- reaction of the OH⁻ anion with Sn(OH)3–OSn(OH)3 (model compound for SnO2) that cleaves the Sn–O linkage in water, 3 extra explicit H2O, [etchant] = 1 M, hydrolysis pathway: r²SCAN-D4/SMD//B3LYP-D4 (remark: this method missed its lab check; the metal has fewer neighbors than in many solids, so may react far more easily than its film; the metal may hold too few waters; ωB97M-V's barriers on metals are below measured ones; forms with a further bridge, which can be much lower, were left out) Gibbs energy of activation at 25 °C taken as the largest increase from the reactants or any preceding minimum 45.4 kJ/mol, log10 of the pseudo-first-order Eyring rate constant per bond in s⁻¹ at 25 °C and 1 mol/L etchant 4.8
- the aqueous cleavage of the Sn-O bond of Sn(OH)2F-OSn(OH)3 (a cluster model of SnO2) by HF2⁻, 3 further explicit waters, etchant at 1 mol/L, an alternative to the lowest path found, a path on which the metal first binds the new group: LC-ωPBE-D3(BJ)/SMD//B3LYP-D4 (remark: this method missed its lab check; the metal has fewer neighbors than in many solids, so may react far more easily than its film; the metal may hold too few waters; ωB97M-V's barriers on metals are below measured ones; forms with a further bridge, which can be much lower, were left out) Gibbs energy of activation at 25 °C taken as the largest increase from the reactants or any preceding minimum 81.4 kJ/mol
- aqueous reaction of water with the SiCN model cluster Si(CH3)2(NH2)-NHSiH3 that breaks the Si–N bond, pure water, 3 explicit water molecules added, via the associative pathway: r²SCAN-D4/SMD//B3LYP-D4 (remark: this method missed its lab check; rough, as its top isn't a saddle; ωB97M-V's Si-N barriers are far below those from measured etch rates) Gibbs energy of activation at 25 °C taken as the largest increase from the reactants or any preceding minimum 73.9 kJ/mol, per-bond log10 TST rate (rate in s⁻¹) in water alone at T = 25 °C -0.2
- aqueous cleavage of the Si-Si bond of Si(OH)F-Si on an edge of a ten-atom cage cut from silicon and capped with H, as on a (100) face (a cluster model of silicon) by acid hydrolysis with H3O⁺, microsolvated by 3 extra waters, 1 mol/L etchant, associative route: ωB97M-V/C-PCM//B3LYP-D4 (remark: this method missed its lab check; probably too high, as the hydronium must stay beside the bond) Gibbs energy of activation at 25 °C taken as the largest increase from the reactants or any preceding minimum 143.2 kJ/mol, log10 of the pseudo-first-order Eyring rate constant per bond in s⁻¹ at 25 °C and 1 mol/L etchant -12.3
- the aqueous cleavage of the Si-O bond of SiF3-OAl(OH)3⁻ (a cluster model of a silicate of Al) by water, 3 further explicit waters, in pure water, associative path: PBE0-D3(BJ)/SMD//B3LYP-D4 (remark: this method missed its lab check; the metal has fewer neighbors than in many solids, so may react far more easily than its film; the metal may hold too few waters; forms with a further bridge, which can be much lower, were left out) Gibbs energy of activation at 25 °C taken as the largest increase from the reactants or any preceding minimum 51.5 kJ/mol, per-bond log10 TST rate (rate in s⁻¹) in water alone at T = 25 °C 3.8
- Si-Ge bond oxidation in an aqueous medium with ClO⁻ as the oxidant (SiGe represented by a SiH(GeH3)2-GeH3 cluster), 3 additional explicit water molecules, 1 M etchant, stepwise oxidation: ωB97M-V/SMD//B3LYP-D4 (remark: this method missed its lab check; only the oxidant's O transfer was searched, and its Cl transfer may be much faster; ωB97M-V's barriers for Ge and SiGe are far above those from measured etch rates) Gibbs energy of activation at 25 °C taken as the largest increase from the reactants or any preceding minimum 65.6 kJ/mol, log10 of the pseudo-first-order Eyring rate constant per bond in s⁻¹ at 25 °C and 1 mol/L etchant 1.3, decimal logarithm of the second-order Eyring rate coefficient per bond in dm³ mol⁻¹ s⁻¹ at 25 °C and infinite dilution 1.3
- the aqueous cleavage of the Al-O bond of AlCl2(H2O)-OAl(OH)2(H2O) (a cluster model of Al2O3) by water, 3 further explicit waters, in pure water, hydrolysis: ωB97M-V/C-PCM//B3LYP-D4 (remark: this method missed its lab check; the metal has fewer neighbors than in many solids, so may react far more easily than its film; the metal may hold too few waters; ωB97M-V's barriers on metals are below measured ones; forms with a further bridge, which can be much lower, were left out) Gibbs energy of activation at 25 °C taken as the largest increase from the reactants or any preceding minimum 55.5 kJ/mol, per-bond log10 TST rate (rate in s⁻¹) in water alone at T = 25 °C 3.1
- reaction of Si(NH2)F2-N(SiH3)2 (cluster model of silicon nitride) with HO2⁻ in water that cleaves the Si-N bond of the cluster while leaving the O-O bond of HO2⁻ intact, microsolvated by 3 extra waters, 1 mol/L etchant, associative route: r²SCAN-D4/SMD//B3LYP-D4 (remark: this method missed its lab check; probably overstates the barrier, as another protonated group would leave first; ωB97M-V's Si-N barriers are far below those from measured etch rates) Gibbs energy of activation at 25 °C taken as the largest increase from the reactants or any preceding minimum 48.5 kJ/mol, log10 of the pseudo-first-order Eyring rate constant per bond in s⁻¹ at 25 °C and 1 mol/L etchant 4.3